DFT results

Formula  Space group  System  Theory  Remark  Defect formation energy [eV]
PtCoIr$_2$  No. 160  neutral iridium vacancy defect (VIr) (next to 9 Ir and 3 Pt), 36 atoms per supercell, pure elements as reference  HSE06  doubtful: it includes the strain energy of another functional's geometry  1.3
ScHf2Ga9  P4/mmm  neutral Sc interstitial, 48-atom cell, from the pure elements  rev-vdW-DF2  doubtful: it includes the strain energy of another functional's geometry  1.6
Nb13Rh3  Amm2  neutral Rh-on-Nb antisite (site 1 of 7), 32-atom cell, Nb-rich  HSE06  doubtful: it includes the strain energy of another functional's geometry  0.7
Al$_7$GaAs$_4$Sb$_4$  No. 160  neutral antisite gallium on the aluminum sublattice (GaAl) (site 3 of 7), 48 atoms per supercell, pure elements as reference  r2SCAN+D3(BJ)-ATM  doubtful: it includes the strain energy of another functional's geometry  0.1
Sn$_3$Si$_4$Ge$_7$  No. 44  neutral antisite germanium on the silicon sublattice (GeSi) (site 1 of 4), 28 atoms per supercell, pure elements as reference  r2SCAN  -  -0.1
TiFr$_4$Se$_4$  No. 121  neutral titanium vacancy defect (VTi), 36 atoms per supercell, pure elements as reference  r2SCAN  -  8.1
Fe$_6$BGe$_2$  No. 189  neutral antisite iron on the germanium sublattice (FeGe), 27 atoms per supercell, pure elements as reference  TM  doubtful: it includes the strain energy of another functional's geometry  1.5
Pb4CdSe2Te3  Cm  neutral Cd-on-Pb antisite (site 4 of 4), 30-atom cell, from the pure elements  r2SCAN+SOC  doubtful: it includes the strain energy of another functional's geometry  0.0
YbNi2  Fd-3m  neutral Ni vacancy, 24-atom cell, Yb-rich  r2SCAN  -  1.1
Sn$_2$Ge$_7$C$_3$  No. 8  neutral germanium vacancy defect (VGe) (site 2 of 7), 48 atoms per supercell, pure elements as reference  HSE06  doubtful: it includes the strain energy of another functional's geometry  2.5
HfZr5NbN7  R3m  neutral Zr vacancy (site 2 of 5), 42-atom cell, from the pure elements  r2SCAN+SOC  doubtful: it includes the strain energy of another functional's geometry  2.4
SrNiCuSi  P-6m2  neutral Ni-on-Cu antisite, 32-atom cell, from the pure elements  HSE06  doubtful: it includes the strain energy of another functional's geometry  -0.5
V$_2$W$_2$S$_7$Se  No. 156  neutral antisite vanadium on the tungsten sublattice (site 2 of 2), 36 atoms per supercell, pure elements as reference  r2SCAN+D3(BJ)  -  -0.2
Pb2CdSnS4  Pmm2  neutral Sn-on-Pb antisite (site 1 of 2), 32-atom cell, from the pure elements  r2SCAN  -  0.5
ordered In0.5Ga0.25Al0.25As  P3m1  neutral In vacancy defect (site 2 of 2), 32-atom cell, from the pure elements  MACE-MPA-0 (machine-learned potential)  -  2.1
TiNi2CuAl2  Amm2  neutral Cu-on-Ti antisite, 24-atom cell, from the pure elements  LDA  doubtful: it includes the strain energy of another functional's geometry  0.5
Sn$_3$Ge$_2$Si$_7$  No. 8  neutral tin vacancy defect (VSn) (next to 1 Ge, 1 Si and 2 Sn), 36 atoms per supercell, pure elements as reference  TM  doubtful: it includes the strain energy of another functional's geometry  1.1
Sn$_6$GeSi$_5$  No. 156  neutral tin vacancy defect (VSn) (site 3 of 6), 36 atoms per supercell, pure elements as reference  SevenNet-0 (machine-learned potential)  -  -0.1
Hf$_2$GeSb  No. 194  neutral antisite antimony on the germanium sublattice (SbGe), 32 atoms per supercell, pure elements as reference  r2SCAN+SOC  doubtful: it includes the strain energy of another functional's geometry  0.6
ScZn3InO6  R3m  neutral Zn vacancy (site 3 of 3), 33-atom cell, from the pure elements  LDA  doubtful: it includes the strain energy of another functional's geometry  5.3
MgHgSe2  P21/m  neutral H interstitial, 32-atom cell, from the pure elements  PBEsol  -  1.3
NiAu2In  P4/mmm  neutral In-on-Ni antisite, 32-atom cell, from the pure elements  HSE06  doubtful: it includes the strain energy of another functional's geometry  0.4
Pt2Cu3Al4  P2/m  neutral Pt vacancy (site 2 of 2), 36-atom cell, from the pure elements  r2SCAN+SOC  doubtful: it includes the strain energy of another functional's geometry  2.2
ThCs$_2$Cl$_6$  No. 164  neutral cesium vacancy defect (VCs), 27 atoms per supercell, pure elements as reference  PBEsol  -  5.7
Sn$_3$Ge$_3$Si  No. 8  neutral hydrogen in an interstitial position ($\mathrm{H_{i}}$), 42 atoms per supercell, pure elements as reference  PBEsol  -  0.7
AlInCu$_2$O$_4$  No. 51  neutral antisite copper on the indium sublattice (CuIn), 32 atoms per supercell, pure elements as reference  r2SCAN+D4  -  2.6
Zn$_3$Mo  No. 221  neutral carbon in an interstitial position ($\mathrm{C_{i}}$), in the zinc-rich limit, using a cell of 32 atoms  LDA  doubtful: it includes the strain energy of another functional's geometry  1.5
Al$_7$Au  No. 225  neutral carbon in an interstitial position ($\mathrm{C_{i}}$), in the gold-rich limit, using a cell of 64 atoms  HSE06  doubtful: it includes the strain energy of another functional's geometry  1.2
Pd$_2$YMg  No. 123  neutral magnesium vacancy defect (VMg), 32 atoms per supercell, pure elements as reference  HSE06  doubtful: it includes the strain energy of another functional's geometry  2.0
KInP  C2/m  neutral Li interstitial, 36-atom cell, from the pure elements  AM05  doubtful: it includes the strain energy of another functional's geometry  0.8
Ge$_2$Si$_5$  No. 119  neutral germanium interstitial ($\mathrm{Ge_{i}}$), in the germanium-rich limit, using a cell of 70 atoms  WC  doubtful: it includes the strain energy of another functional's geometry  3.3
Sc$_2$LaMg$_9$  No. 12  neutral scandium vacancy defect (VSc), 36 atoms per supercell, pure elements as reference  HSE06  doubtful: it includes the strain energy of another functional's geometry  1.7